First-principles data

We ran GGA-PBEsol on the (010) surface of PtPd5Cu6 (space group Cmmm) (18.9 Å film) (remark: doubtful) and found that its D(E) averaged from about 0.2 eV below to about 0.2 eV above EF is 1.112 states/eV per atom. When the neutral O vacancy (V(O)) (4-fold site) in antarcticite (CaH₁₂O₆Cl₂) (supercell of 42 atoms) is calculated with DFT-LDA, the calculated width of the largest electronic gap close to EF is 5.500 eV and the calculated energy gap between occupied and unoccupied states is 5.500 eV. We ran PBEsol+DMFT on the neutral Ru vacancy (V(Ru)) in HfCrRuAl (space group F4̄3m, No. 216) (supercell of 32 atoms) and found that its largest persistent d-electron local moment in the paramagnet is 3.383 μ_B and its maximum short-time (τ = 0) d-shell moment is 3.630 μ_B. We ran AM05 on a Lu substitutional on Mg (Lu(Mg)) in cubic Mg₂Ge (substituted fraction x = 1/32) and found that its calculated width of the largest electronic gap close to EF is 0.501 eV and its calculated energy gap between occupied and unoccupied states is 0.000 eV. When undoped Mg2Ge (Fm-3m) is measured, the band gap is 0.55 eV (polycrystal, thermal gap, extrapolated to 0 K). When a Zr substitutional on Cd (Zr(Cd)) in sphalerite-type CdTe (substituted fraction x = 1/16) is calculated with r2SCAN meta-GGA, the substitution energy E_sub is 0.79 eV. We ran HSE06+D3 on ZrPt₂S₆ (space group C2/m, No. 12) and found that its calculated smallest valence-to-conduction band gap at the same k-point is 1.973 eV. We ran GGA-PBEsol on a neutral Rh-on-Pt antisite (Rh(Pt)) in W₃Mo₃RhPt (space group P4̄m2, No. 115) (supercell of 32 atoms) and found that its D(E) averaged from about 0.4 eV below to about 0.4 eV above EF is 0.940 states/eV per atom. When La₄PS₃ (space group I4/mmm, No. 139) is calculated with HSE12s, the atomic volume is 25.8 A^3/atom. When Cu2CoBr4 (space group I-42m) is calculated with MACE-MPA-0 (machine-learned potential), the formation energy is -0.43 eV atom⁻¹. When a (100) slab of ReCr₂O₆ (space group P4₂/mnm, No. 136) (t_film = 9.0 Å) is calculated with GGA-PBEsol, the total magnetic moment per atom is 0.59 Bohr magnetons per atom. When Ca₂LaInSe₄ (space group P2/m, No. 10) is calculated with rVV10 (remark: doubtful: it includes the strain energy of another functional's geometry), the formation energy is -1.66 eV atom⁻¹. When a (112̄0) slab of LiNbO₂ (space group R3m, No. 160) (t_film = 10.1 Å) is calculated with HISS+SOC (remark: doubtful: it includes the strain energy of another functional's geometry), the E_surf is 2.47 J/m2. We ran r2SCAN meta-GGA on Sb substituting for Bi in PtBi2 (space group P-3m1) (8.33% Sb) and found that its D(E) averaged from about 0.4 eV below to about 0.4 eV above EF is 0.530 states/eV per atom. We ran HSE12s on ZrTaIr₂ (space group P4/mmm, No. 123) and found that its D(E) averaged from about 0.4 eV below to about 0.4 eV above EF is 0.559 states/eV per atom. We ran GGA-PBEsol on Zr3TiN4 (space group Cmmm) and found that its D(E) averaged from about 0.4 eV below to about 0.4 eV above EF is 0.362 states/eV per atom. We ran GGA-PBEsol on Pb substituting for In in ScZr9In2 (space group P4/mmm) (1 in 4) and found that its D(E) averaged from about 0.4 eV below to about 0.4 eV above EF is 1.148 states/eV per atom. We ran r2SCAN meta-GGA on Zr₃TaN₂ (space group Cmcm, No. 63) and found that its formation energy is -1.27 eV atom⁻¹. We ran r2SCAN meta-GGA on the (100) surface of SrMg2Ag4 (space group I4/mmm) (10.7 Å film) and found that its E_surf is 0.98 J/m2. When a (112̄0)-cut slab of Ni₂AgIn₂ (around 9 angstroms thick, outermost silver swapped out for gold) is calculated with HSE06 hybrid DFT, the workfunction is 4.34 eV. When a (110) slab of TiIr₄Al₅ (space group P4/mmm, No. 123) (t_film = 6.2 Å) is calculated with MACE-MPA-0 (machine-learned potential), the E_surf is 1.89 J/m2. We ran r2SCAN meta-GGA on a neutral B interstitial in ScPd14Zn (space group P4/mmm) (32-atom cell) and found that its maximum displacement of a host atom from its unrelaxed position is 0.089 angstrom. We ran GGA-PBEsol on a (001) slab of Au₆Sn₂Bi (space group C2/c, No. 15) (t_film = 7.0 Å) and found that its E_surf is 0.50 J/m2. We ran r2SCAN meta-GGA on a (110) slab of Y₃CuO₆ (space group P1̄, No. 2) (t_film = 5.8 Å) and found that its calculated smallest valence-to-conduction band gap at the same k-point is 1.266 eV. We ran r2SCAN meta-GGA on a neutral Sc vacancy in ScHfN (space group P3m1) (27-atom cell, from the pure elements) and found that its E_form is 3.39 eV. When the (110) surface of IrCoCuAl (space group F-43m) (6.2 Å film) is calculated with HSE03, the calculated electronic band gap is 0.00 eV. We ran optPBE-vdW on the neutral Ge vacancy (V(Ge)) (next to 2 Co and 2 Ru) in La₂Co₃RuGe₄ (space group P4̄m2, No. 115) (supercell of 30 atoms) (remark: doubtful) and found that its total spin moment per cell is 2.999 μ_B. We ran HSE06 hybrid DFT on the neutral Cu vacancy (V(Cu)) in BaCuBi (space group P6₃/mmc, No. 194) (supercell of 24 atoms) and found that its calculated width of the largest electronic gap close to EF is 0.214 eV and its calculated energy gap between occupied and unoccupied states is 0.000 eV. We ran DD-RSH-CAM on a Sn substitutional on P (Sn(P)) in SrGeP₂O₈ (space group C2/m, No. 12) (substituted fraction x = 1/8) (remark: doubtful) and found that its calculated width of the largest electronic gap close to EF is 6.041 eV. When a (110) slab of Rh₂AgZn₃ (space group P4/mmm, No. 123) (t_film = 8.6 Å) is calculated with WC (remark: doubtful: it includes the strain energy of another functional's geometry), the E_surf is 1.86 J/m2. We ran r2SCAN meta-GGA on MnCoRh2Al4 (space group I4mm) (remark: doubtful) and found that its calculated electronic band gap is 0.00 eV. We ran BEEF-vdW on a Mn substitutional on Ni (Mn(Ni)) in FeNiSe₄ (space group C2/m, No. 12) (substituted fraction x = 1/6) and found that its D(E) averaged from about 0.4 eV below to about 0.4 eV above EF is 0.729 states/eV per atom, its spin polarization ratio near the Fermi energy is -41.64 %, its total spin moment per cell is 11.54 μ_B and its highest spin moment of any atom is 2.867 μ_B. We ran PBEsol+D3(BJ) on a (010) slab of CdHg₂S₂Se (space group Cmc2₁, No. 36) (t_film = 7.3 Å) and found that its ionisation energy is 5.48 eV.